Calculated properties

clean Cu(111), Si(NCO)4 adsorbed on a full inhibitor layer of butanethiol (bound by BuSH → C4H9S* + ½ H2; 6.1 per nm²), supercell area of 1.48 nm²; r2SCAN+rVV10 (remark: not checked against measurements); ΔE_ads for the molecularly adsorbed state (negative = stable): -0.41 eV
Cl/Si(100)-(2×1) at one Cl per dimer atom, reaction RuCp2 → Ru(C5H5)* + C5H5* (opening one of the surface's Si-Si bonds; RuCp2 = bis(cyclopentadienyl)ruthenium), supercell area of 1.18 nm²; r2SCAN+rVV10; Ru-Si distance of the bond formed in the reaction, in the product geometry: 2.47 Å; C-Si distance of the bond formed in the reaction, in the product geometry: 1.92 Å